Simulation summary

Crystal & System & Theory & Remark & Activation energy E$_{a}$, referenced to the adsorbed state [eV] & E$_{TS}$ relative to the separated reactants [eV] & Reverse reaction barrier with the products still adsorbed [eV] & Maximum energy climb along the path through desorption, from any state to a later one [eV] \\
\hline
amorphous SiO$_{2}$ surface bearing 4.1 OH per square nanometre & etch step (*O)2Si(OH)2 + HF(g) + NH3(g) → (*O)2SiF(OH) + H2O(g) + NH3(g) (HF replacing OH, with NH3 as the proton's relay), initial d(Si–O) = 1.60, 1.63, 1.64, 1.64 Å at one Si site, 1.45 nm² supercell & HSE06-D3(BJ)//r2SCAN+rVV10 & r2SCAN+rVV10 missed its lab check on barriers; one patch of a glass that a learned potential made; one site of one small amorphous model; the surface is metastable, as it has a lower form & 0.86 & -0.89 & 0.13 & 1.56 \\